{"compound": "Na2ZnGeO4(0 1 0)", "space_group": "#12", "system": "film thickness 7.6 Å", "method": "HSE06@PBE", "valence band maximum below the vacuum level [eV]": 5.73}
{"compound": "titanium orthosilicate(1 0 0)", "space_group": "#65", "system": "film thickness 6.2 Å", "method": "PBEsol", "valence band maximum below the vacuum level [eV]": 7.83}
{"compound": "Ga2AlP3", "space_group": "I-4m2", "system": "(100) surface, 3.9 Å film", "method": "PBEsol+D3(BJ)", "valence band maximum below the vacuum level [eV]": 5.78}
{"compound": "Cd2ZnSTe2(11-20)", "space_group": "#156", "system": "film thickness 4.3 Å", "method": "PBE", "valence band maximum below the vacuum level [eV]": 5.48}
{"compound": "germanium disulfide", "space_group": "#137", "system": "ultrathin sheet, 4 layers thick", "method": "PBEsol+D3", "valence band maximum below the vacuum level [eV]": 5.62}
{"compound": "ordered Ga0.5Al0.5P(11-20)", "space_group": "#160", "system": "film thickness 7.8 Å", "method": "r²SCAN", "valence band maximum below the vacuum level [eV]": 5.87}
{"compound": "IGZO(11-20)", "space_group": "#160", "system": "film thickness 8.4 Å", "method": "r²SCAN", "valence band maximum below the vacuum level [eV]": 6.23}
{"compound": "ordered Ga0.5Al0.5N(11-20)", "space_group": "#156", "system": "film thickness 7.9 Å", "method": "PBE", "valence band maximum below the vacuum level [eV]": 5.68}